Calculated properties

When La6RuBr10 (P-1) is calculated with DFT-HSE06, the calculated electronic band gap is 0.74 eV.
When CsMnCl3 (R-3m, No. 166) is calculated with r²SCAN+U+rVV10, the mean atoms-in-molecules (AIM) charge on Cs is 0.88 e, the mean atoms-in-molecules (AIM) charge on Mn is 1.45 e and the mean atoms-in-molecules (AIM) charge on Cl is -0.78 e.
We ran DFT-r2SCAN on Hf8MoPt2 (C2/m) and found that its mean atoms-in-molecules (AIM) charge on Hf is 0.95 e, its mean atoms-in-molecules (AIM) charge on Mo is -2.08 e and its mean atoms-in-molecules (AIM) charge on Pt is -2.75 e.
We ran DFT-r2SCAN on Fe2Co4Ge2C (I4/mmm, No. 139) and found that its compression modulus is 188 GPa.
When Li3Ba2CdBi4 (P-4m2, No. 115) is calculated with r²SCAN+rVV10, the mean atoms-in-molecules (AIM) charge on Li is 0.86 e, the mean atoms-in-molecules (AIM) charge on Ba is 1.28 e, the mean atoms-in-molecules (AIM) charge on Cd is 0.11 e and the mean atoms-in-molecules (AIM) charge on Bi is -1.31 e.
When K3YNp2Te6 (C2/m, No. 12) is calculated with r²SCAN+rVV10, the 3p-projected electron count per K site in the occupied bands is 6.0, the centre of gravity of the occupied K 3p states with respect to the top of the valence band is -14.18 eV, the 4d-projected electron count per Y site in the occupied bands is 1.8, the 6d-projected electron count per Np site in the occupied bands is 1.9, the 5f-projected electron count per Np site in the occupied bands is 4.2 and the centre of gravity of the occupied Np 5f states with respect to the top of the valence band is -0.53 eV.
We ran r²SCAN+rVV10 on Er(NO3)3 (P2_1/c, No. 14) and found that its m*_e (∥ layers) is 2.9 m_0, its electron DOS effective mass is 3.7 m_0, its 300 K effective density of conduction-band states N_C is 1.8e+20 per cm³, its energy separation between the two lowest conduction bands is 0.06 eV, its hole effective mass is 11 m_0 and its effective hole mass in the layer plane is 8.6 m_0.
When Pd4Ag3 (I4/mmm, No. 139) is calculated with DFT-r2SCAN (remark: metallic, and in good metals electrons carry most of the heat), the bulk/shear modulus ratio is 3.01, the longitudinal wave speed c_L is 4.32 km s⁻¹, the transverse acoustic velocity is 2.07 km s⁻¹, the Debye-averaged speed of sound is 2.33 km s⁻¹, the θ_Debye is 276 K and the minimum lattice contribution to the thermal conductivity is 0.75 W/m-K.
We ran DFT-r2SCAN on MgFe3B2 (P6_422, No. 181) and found that its average volume of magnesium atoms by Bader partitioning is 5.4 Å^3, its average volume of iron atoms by Bader partitioning is 12.8 Å^3 and its average volume of boron atoms by Bader partitioning is 9.4 Å^3.
When La2FeCo (R3m, No. 160) is calculated with r²SCAN+rVV10, the average volume of lanthanum atoms by Bader partitioning is 32.9 Å^3, the average volume of iron atoms by Bader partitioning is 18.4 Å^3 and the average volume of cobalt atoms by Bader partitioning is 19.5 Å^3.
When V3Ni5Sb5 (C2, No. 5) is calculated with DFT-r2SCAN, the 5p-projected electron count per Sb site in the occupied bands is 3.7 and the centre of gravity of the occupied Sb 5p states with respect to the top of the valence band is -3.34 eV.
When InTeAt (P21/c) is calculated with r²SCAN+rVV10, the atomic volume is 40.5 Å3/atom.
We ran DFT-r2SCAN on LiBi3O4At2 (Amm2) and found that its mean atoms-in-molecules (AIM) charge on Li is 0.92 e, its mean atoms-in-molecules (AIM) charge on Bi is 1.79 e, its mean atoms-in-molecules (AIM) charge on O is -1.28 e and its mean atoms-in-molecules (AIM) charge on At is -0.58 e.
We ran r²SCAN+rVV10 on K2MnU2Se6 (C2/m, No. 12) and found that its absolute local spin moment on Mn including SOC is 4.44 Bohr magnetons, its absolute local spin moment on U including SOC is 1.92 Bohr magnetons and its net spin moment μ_S from a spin-orbit calculation is 8.78 μB per formula unit.
We ran DFT-r2SCAN on Mg3Au7 (C2/m, No. 12) and found that its heat of formation is -0.44 eV per atom.
When Na4PuO4(OH)3·2H2O (P-1, No. 2) is calculated with r²SCAN shifted to the HSE06 gap, the principal index of refraction at λ = 589 nm with vibration direction 27° from c is 1.61, the refractive index at 589 nm in a direction 62° from the b axis is 1.78 and the index of refraction at 589 nm along a principal axis tilted 31° from a is 1.80.
We ran DFT-r2SCAN on HfIrPdZn (I-4m2) and found that its first-neighbor distance r(Hf–Ir) is 2.75 angstrom, its first-neighbor distance r(Hf–Pd) is 2.75 angstrom and its first-neighbor distance r(Ir–Zn) is 2.75 angstrom.
When Sr2Pd3AuSn4 (P-4m2, No. 115) is calculated with DFT-r2SCAN, the principal EFG component V_zz at the Sr site is 1.21 ×10²¹ V/m², the strontium electric field gradient (EFG) asymmetry parameter is 0.29, the modulus of the strontium nuclear quadrupole coupling e²Qq/h is 8.89 MHz and the highest Sr NQR frequency is 1.47 MHz.
We ran r²SCAN + spin-orbit coupling on Cs2KZn2F7 (I4/mmm, No. 139) and found that its spin splitting ΔE_VB is 0.00 meV, its linear spin-splitting coefficient for holes is 0.00 eV Å, its conduction-electron spin splitting is 0.00 meV and its spin-splitting coefficient α_CB is 0.00 eV Å.
We ran DFT-r2SCAN on Sc4Cu2AuZn (R-3m, No. 166) and found that its 3d-projected electron count per Sc site in the occupied bands is 2.0, its E_F-referenced center of mass of the occupied Sc 3d partial DOS is -1.92 eV, its 3d-projected electron count per Cu site in the occupied bands is 9.7, its E_F-referenced center of mass of the occupied Cu 3d partial DOS is -3.21 eV, its 5d-projected electron count per Au site in the occupied bands is 9.5 and its E_F-referenced center of mass of the occupied Au 5d partial DOS is -5.51 eV.
When SrCuTeO6 (P312, No. 149) is calculated with DFT-HSE06, the magnitude of the largest Cu magnetic moment within atomic spheres is 0.50 Bohr magnetons and the magnitude of the largest O magnetic moment within atomic spheres is 0.21 Bohr magnetons.
When HfWMn (Imma, No. 74) is calculated with DFT-r2SCAN, the DOS(E_F) is 0.45 per eV per atom.
We ran r²SCAN+rVV10 on KTl2Br4 (P2/m, No. 10) and found that its principal EFG component V_zz at the K site is -0.87 ×10²¹ V/m², its potassium electric field gradient (EFG) asymmetry parameter is 0.16, its modulus of the potassium nuclear quadrupole coupling e²Qq/h is 1.28 MHz and its highest K NQR frequency is 0.641 MHz.
We ran DFT-r2SCAN on Sc3NiPt2 (P4/mmm) and found that its reflectance at a wavelength of 450 nm is 27 %, its reflectance at a wavelength of 550 nm is 44 %, its reflectance at a wavelength of 633 nm is 57 % and its reflectance at a wavelength of 650 nm is 59 %.
When Sc3Co7B2 (R-3m, No. 166) is calculated with DFT-r2SCAN, the atomic volume is 12.0 Å3/atom.
When CH4BaN6O4 (P-1, No. 2) is calculated with DFT-HSE06, the calculated minimum direct energy gap is 4.27 eV and the calculated band gap including spin-orbit coupling is 4.27 eV.
We ran DFT-r2SCAN on BaRhIrGa2 (P4/nmm, No. 129) and found that its real permittivity ε′ at 633 nm is -0.63 and its optical dielectric constant (imaginary part, 633 nm) is 20.
When La5Co2Te2 (Cmcm, No. 63) is calculated with r²SCAN+rVV10, the DOS(E_F) is 0.61 per eV per atom.
We ran r²SCAN+U on AuCrO2 (R-3m) and found that its absolute local spin moment on Cr including SOC is 2.48 Bohr magnetons.
We ran DFT-r2SCAN on PdAu (Pmma) and found that its principal EFG component V_zz at the Pd site is -0.71 ×10²¹ V/m², its palladium electric field gradient (EFG) asymmetry parameter is 0.84, its modulus of the palladium nuclear quadrupole coupling e²Qq/h is 11.4 MHz and its highest Pd NQR frequency is 3.09 MHz.
When K5NaF6 (C2/m, No. 12) is calculated with DFT-HSE06, the calculated minimum direct energy gap is 8.22 eV and the calculated band gap including spin-orbit coupling is 8.20 eV.
When La2Pt4InGa3 (P-4m2, No. 115) is calculated with DFT-r2SCAN, the 5s-projected electron count per In site in the occupied bands is 1.1, the E_F-referenced center of mass of the occupied In 5s partial DOS is -5.99 eV, the 5p-projected electron count per In site in the occupied bands is 2.0, the E_F-referenced center of mass of the occupied In 5p partial DOS is -3.35 eV, the 4s-projected electron count per Ga site in the occupied bands is 1.2 and the E_F-referenced center of mass of the occupied Ga 4s partial DOS is -6.82 eV.